DFT results

compound & symmetry & case & method & result \\
\hline
AgInTe2 & I-42d & neutral In vacancy, In-rich & r2SCAN+rVV10 & formation energy 2.75 eV \\
La$_{16}$Ni$_{7}$VO$_{24}$F$_{16}$ & P1 & - & r2SCAN+U & shear modulus μ 47 GPa; Young's modulus (Y) 122 GPa \\